compound & symmetry & case & theory & remark & highest zone-center phonon frequency [cm-1] \\
\hline
ZnN & F-43m & - & PBEsol & without LO-TO splitting & 425 \\
In3Ga3Al2As8 & R3m & - & r2SCAN & without LO-TO splitting & 376 \\
CaScSe2 & P4/mmm & - & LDA & without LO-TO splitting & 280 \\
YLaAl4 & F-43m & - & SOGGA & without LO-TO splitting & 373 \\
BiGaTe3 & Cmc2_1 & - & PET-OMat-S+D3(BJ) (machine-learned potential) & without LO-TO splitting & 221 \\
CsRbLiRhBr6 & P3m1 & +3% biaxial (11-20) strain at constant perpendicular cell length & PBEsol & without LO-TO splitting & 271 \\
SrMg2Zr2O7 & Imm2 & - & MACE-MPA-0 (machine-learned potential) & without LO-TO splitting & 711 \\
Mg3Cu2In & P4/mmm & +1.5% biaxial (001) strain at constant perpendicular cell length & r2SCAN & doubtful: the k-mesh, or the interpolation on it, may be too coarse; without LO-TO splitting & 258 \\
Pb5S2Se3 & R-3m & - & r2SCAN & without LO-TO splitting & 226 \\
ordered Hg0.5Zn0.5SnP2 & I-4 & - & r2SCAN & without LO-TO splitting & 352 \\
La2ScSbTe6 & Cm & - & MACE-MPA-0+D3(BJ) (machine-learned potential) & without LO-TO splitting & 204 \\
lithium hafnium chloride & P-31m & - & rVV10 & without LO-TO splitting & 317 \\